* indium disilicate (Fd-3m, #227), iron replacing indium, 1 in 8: r2SCAN+rVV10 net spin magnetic moment per cell 5 μB, maximum local spin moment 3.971 μB
* In4Al2P3As3 (P3m1, #156), neutral phosphorus-on-aluminum antisite (site 1 of 2), 48-atom cell: GGA-PBEsol (remark: doubtful) net spin magnetic moment per cell 0.166 μB, maximum local spin moment 0.012 μB
* YSc2InN4 (P2/m), neutral N vacancy (next to 2 In, 3 Sc and 1 Y), 32-atom cell: r2SCAN meta-GGA (remark: doubtful) net spin magnetic moment per cell 0.375 μB, maximum local spin moment 0.040 μB
* CaVO2 (C2/m), Nb substituting for V, 1 in 8: DFT-LDA (remark: doubtful: the moment doesn't fit the electron count, so bands are partly filled on this k-mesh) net spin magnetic moment per cell 1.45 μB, maximum local spin moment 2.133 μB
* InAl5As6 (C2, #5), neutral arsenic self-interstitial, 48-atom cell: GGA-PBEsol (remark: doubtful: the moment doesn't fit the electron count, so bands are partly filled on this k-mesh) net spin magnetic moment per cell 0.741 μB, maximum local spin moment 0.115 μB
* MgNiO2 (Pmmm), Mn substituting for Ni, 1 in 8: GGA-PBEsol net spin magnetic moment per cell 3 μB, maximum local spin moment 3.764 μB
* Co3Si (Pm-3m, #221), neutral vacancy on the silicon sublattice, 32-atom cell: r2SCAN meta-GGA (remark: doubtful) net spin magnetic moment per cell 36.58 μB
* M'-type gadolinium tantalate, hafnium replacing tantalum, 25% Hf: GGA-PBEsol net spin magnetic moment per cell 27 μB, maximum local spin moment 6.859 μB
* AgS2 (Cc, #9), chlorine replacing sulfur (site 3 of 4), 1 in 32: OFR2 net spin magnetic moment per cell 1 μB, maximum local spin moment 0.249 μB
* NbAu2 (P6/mmm, #191), manganese replacing niobium, 1 in 9: GGA-PBEsol (remark: doubtful) net spin magnetic moment per cell 3.926 μB
* Mg2CdZn3S6 (Cm, #8), neutral vacancy on the zinc sublattice (site 1 of 3), 48-atom cell: GGA-PBEsol (remark: doubtful: it relaxed to a cell whose proportions differ from the given one's by over 8%) net spin magnetic moment per cell 0.751 μB, maximum local spin moment 0.119 μB
* monocalcium aluminate (P21/m, #11), scandium replacing calcium, 1 in 4: mTASK net spin magnetic moment per cell 1 μB, maximum local spin moment 0.851 μB
* B1 lead(II) selenide, zirconium replacing lead, 1 in 16: GGA-PBEsol (remark: doubtful: the moment doesn't fit the electron count, so bands are partly filled on this k-mesh) net spin magnetic moment per cell 0.750 μB, maximum local spin moment 0.092 μB
* Ba2SrV2O8 (R-3m, #166), neutral oxygen self-interstitial, 26-atom cell: PBEsol+U net spin magnetic moment per cell 2 μB, maximum local spin moment 1.120 μB
* SrCrF4 (I4/mcm), Cl substituting for F, 1 in 16: LDA+U net spin magnetic moment per cell 16 μB, maximum local spin moment 3.808 μB
* CaAsSe3 (P1, #1), sulfur replacing arsenic (site 1 of 2), 1 in 6: vdW-DF2 (remark: doubtful: the moment doesn't fit the electron count, so bands are partly filled on this k-mesh) net spin magnetic moment per cell 0.780 μB, maximum local spin moment 0.160 μB
* PbTi3O7 (P21/m), In substituting for Pb, 1 in 4: AM05 (remark: doubtful) net spin magnetic moment per cell 0.096 μB, maximum local spin moment 0.042 μB
* ZnGaAlS4 (I-4, #82), gold replacing zinc, 1 in 5: SCAN+rVV10 net spin magnetic moment per cell 1 μB, maximum local spin moment 0.303 μB
* FrICl2 (R-3m, #166), selenium replacing iodine, 1 in 8: r2SCAN meta-GGA net spin magnetic moment per cell 1 μB, maximum local spin moment 0.475 μB
* germanium diarsenide, neutral germanium-on-arsenic antisite (site 4 of 4) in a sheet, 48-atom cell: GGA-PBEsol (remark: doubtful) net spin magnetic moment per cell 0.500 μB, maximum local spin moment 0.089 μB
* BaThP2O8 (C2/c, #15), neutral vacancy on the phosphorus sublattice, 48-atom cell: r2SCAN+D3(BJ)-ATM (remark: doubtful: the cell isn't fully relaxed) net spin magnetic moment per cell 1 μB, maximum local spin moment 0.339 μB
* Li6Nb2PO6 (P1, #1), middle pair: GGA-PBEsol (remark: doubtful: the moment doesn't fit the electron count, so bands are partly filled on this k-mesh) net spin magnetic moment per cell 0.667 μB, maximum local spin moment 0.148 μB
* CsLa2CuSe4 (Cmcm), neutral La interstitial, 32-atom cell: GGA-PBEsol net spin magnetic moment per cell 1.062 μB, maximum local spin moment 0.206 μB
* tetragonal perovskite SnTiO3 (P4mm, #99), antimony replacing tin, 1 in 8: revTPSS net spin magnetic moment per cell 0.999 μB, maximum local spin moment 0.137 μB